[optB88-vdW//r2SCAN+rVV10] clean Ru(0001), reaction C4H9S* → C4H8 + SH* at a full inhibitor layer of butanethiol (bound by BuSH → C4H9S* + ½ H2; 5.7 per nm²), 1.57 nm² of surface per supercell (remark: r2SCAN+rVV10 missed its lab check on layers' densities and losses; a lower path may exist): activation energy (E_act) = 1.60 eV
[B2GP-PLYP-D3(BJ)//ωB97X-D3(BJ)] the gas-phase dissociative ionization e⁻ + RuCpCl(CO) → RuCpCl + CO⁺ + 2 e⁻ (remark: not checked against measurements): minimum energy thermochemically required for the reaction at 0 K = 15.66 eV
[binary-encounter-Bethe (BEB) theory on Hartree-Fock orbitals with an ωB97M-V threshold] gaseous Si(NCO)4, name: tetrakis(isocyanato)silane (remark: not checked against measurements): 12 eV total electron ionisation (EI) cross-section = 0.140 Å², 15 eV total electron ionisation (EI) cross-section = 1.09 Å², 20 eV total electron ionisation (EI) cross-section = 3.49 Å², 30 eV total electron ionisation (EI) cross-section = 8.97 Å², 50 eV total electron ionisation (EI) cross-section = 14.7 Å², 70 eV total electron ionisation (EI) cross-section = 16.8 Å²
[r2SCAN+rVV10 on rescaled PBEsol geometries] Cu (Fm-3m), W solute atom at the (100) surface, (9 -1 1) vicinal without reconstruction, 11.4 Å wide terraces separated by steps running along [011], W–W spacing 7.6 Å parallel to the steps, with respect to W replacing an outermost-layer Cu atom midway between steps (remark: not checked against measurements; a single point with large forces left, so relaxing it would change the energy; relaxed with another moment than this method's): substitutional site energy at a step-edge Cu position = 0.27 eV, E_site (solute replacing top-layer Cu at the step foot) = -0.65 eV, relative energy of the step-bound adatom configuration (additional Cu atom taken at the bulk energy per atom) = 0.91 eV, relative energy of the adatom-on-terrace configuration (additional Cu atom taken at the bulk energy per atom) = 1.73 eV